First-principles data

compound; system; theory; remark; result
cleavage of the Zr-N bond by aqueous F⁻ in the Zr(OH)₃-NH₂ cluster model of an oxidized Zr nitride surface; plus 3 explicit H2O, etchant conc. 1 M, route beginning with attachment of the incoming group to the metal; ωB97M-V/C-PCM//B3LYP-D4; "this method missed its lab check; includes the metal's uptake of water; the metal may hold too few waters"; Gibbs energy of activation Δ‡G for TS1 measured from the isolated reactants (formation of the Zr-F bond, 25 °C) -87.1 kJ/mol
wet-etch step in which aqueous H₃PO₄ breaks the Si-N bond of SiH₃-NHSiH₃ (a cluster representing high-hydrogen-content nitride or polysilazane); 3 additional explicit water molecules, 1 M etchant, associative mechanism; ωB97M-V/SMD//B3LYP-D4; "this method missed its lab check; no saddle was found, so a constrained structure stands in for it"; Gibbs energy of activation Δ‡G for TS1 measured from the isolated reactants (formation of the Si-O bond, 25 °C) 54.0 kJ/mol
Si–N scission of a water-solvated silicon nitride cluster (Si(NH₂)F₂-NHSiH₃) by H₃PO₄ in combination with the H₃O⁺ cation; associative reaction path, 1 M etchant as a preformed complex, 3 added explicit waters; LC-ωPBE-D3(BJ)/SMD//B3LYP-D4; "this method missed its lab check; the vibrations don't confirm a saddle"; Gibbs energy of activation Δ‡G for TS1 measured from the isolated reactants (formation of the Si-O bond, 25 °C) 26.7 kJ/mol
rupture of the silicon–oxygen bond of the low-k organosilicate model compound Si(CH₃)₂(OH)-OSi(OH)₃ by the H₂PO₄⁻ anion in an aqueous medium; 3 additional explicit water molecules, 1 M etchant, associative mechanism; r²SCAN-D4/SMD//B3LYP-D4; "this method missed its lab check; in ωB97M-V/SMD it lies below a neighboring minimum, so is no barrier from that side"; free energy of TS1 (Si–O formation with H transfer) relative to the isolated reactants at 25 °C 74.5 kJ/mol
Si-Si bond oxidation by H₂O₂ in water (silicon cluster model Si(OH)₃-Si(SiH₃)₃); 3 additional explicit water molecules, 1 M etchant, stepwise oxidation; ωB97M-V/C-PCM//B3LYP-D4; "this method missed its lab check; in ωB97M-V/SMD it lies below a neighboring minimum, so is no barrier from that side"; free energy of TS1 (Si–O formation with H transfer) relative to the isolated reactants at 25 °C 73.3 kJ/mol
Ge–Ge bond cleavage in GeH(GeH₃)₂-GeH₃ (Ge cluster model) by H2O, assisted by NH₃, in aqueous solution; 3 additional explicit water molecules, 1 M etchant, direct pathway without adduct formation; ωB97M-V/C-PCM//B3LYP-D4; "this method missed its lab check; no saddle was found, so a constrained structure stands in for it"; free energy ΔG at 25 °C of the first activated complex, in which Ge-O forms as Ge-Ge breaks, taking the separated reactants as zero 141.5 kJ/mol